DFT results

[r2SCAN+rVV10] Sc4HfN4 (#166): total magnetic moment per atom = 0.00 μB per atom
[r2SCAN] Ge2IrSi21O48 (#5) (remark: the magnetic order is undecided): total magnetic moment per atom = 0.01 μB per atom
[HSE06] chalcopyrite-type BeSiP2: total magnetic moment per atom = 0.00 μB per atom
[r2SCAN] Zr6O11 (#25): total magnetic moment per atom = 0.00 μB per atom